Computed values

Q: What does HSE06 give for AgCuSn (Pmc21)?
A: The near-Fermi-level density of states (DOS, window half-width ≈ 0.4 eV) is 0.254 states/eV per atom.

Q: What does SevenNet-l3i5 (machine-learned potential) give for ordered Cs0.5Rb1.5S (P-4m2, tetragonal)?
A: The K0 is 14 GPa.

Task: estimate the r2SCAN+rVV10 result for SbSeCl (C2/m, monoclinic) (+1% biaxial strain in the (100) plane).
Answer: theoretical lowest direct band-gap energy E_dir 1.612 eV

Q: What does rVV10 give for Ga5InSe5S (Cm, monoclinic) (at 2 GPa)?
A: The lowest q = 0 optical phonon frequency ν_opt (minus sign if imaginary) is 51.53 cm-1.

Task: estimate the r2SCAN result for α-V2Zn2O7 (+3% biaxial strain in the (001) plane, other dimensions held) (remark: without LO-TO splitting).
Answer: highest-frequency Γ mode without LO–TO splitting 956 cm-1

Q: What does PBEsol give for Al3BN4 (P-43m, cubic) (+0.5% biaxial strain in the (110) plane)?
A: The static relative permittivity is 10.0.

Q: What does rVV10 give for SnZr2S3Se3 (P3m1, trigonal) (remark: without LO-TO splitting)?
A: The highest-frequency Γ mode without LO–TO splitting is 322 cm-1.

Q: What does AM05 give for ZnCa (Pm-3m, cubic)?
A: The near-Fermi-level density of states (DOS, window half-width ≈ 0.2 eV) is 0.672 states/eV per atom, the average band velocity magnitude at EF is 6.164 10⁵ m/s, the Drude plasma energy ħω_p averaged over directions is 5.895 eV and the mean ρ0 × λ over crystal directions is 10.53 10⁻¹⁶ Ω m².

Q: What does LDA give for ordered TiS0.5SeTe0.5 (P3m1, trigonal)?
A: The ΔEf is -1.13 eV per atom.

Task: estimate the r2SCAN result for NiRh5 (P-6m2).
Answer: ΔEf 0.06 eV per atom

Task: estimate the PET-OMAD-S (machine-learned potential) result for ZnAgCu2 (Pm, monoclinic).
Answer: G_Hill 40.82 GPa, modulus of elasticity (Hill average) 110.6 GPa, polycrystalline Poisson's ratio ν (Hill average) 0.355, polycrystalline longitudinal sound velocity 4.393 km s⁻¹, shear sound speed (polycrystalline) 2.083 km s⁻¹ and Debye temperature ΘD from the average sound velocity 294.8 K

Q: What does MACE-MPA-0 (machine-learned potential) give for UNa3O4 (I4/mmm, tetragonal)?
A: The elastic tensor component C44 is 46.36 GPa, the polycrystalline Poisson's ratio ν (Hill average) is 0.235, the polycrystalline longitudinal sound velocity is 4.768 km s⁻¹, the shear sound speed (polycrystalline) is 2.806 km s⁻¹ and the Debye temperature ΘD from the average sound velocity is 384.6 K.

Q: What does HSEsol give for Mo3Nb2 (R-3m, rhombohedral)?
A: The theoretical band gap is 0.00 eV.

Q: What does HSE06 give for ordered In0.5Al0.5GaPBi (Amm2, orthorhombic)?
A: The cell volume per atom is 27.1 Å3/atom.

Q: What does PBEsol give for ordered SnSe1.5S0.5 (C2, monoclinic)?
A: The K0 is 13 GPa.

Task: estimate the r2SCAN+SOC result for GaTiLu (P4/nmm, tetragonal).
Answer: ΔEf -0.48 eV per atom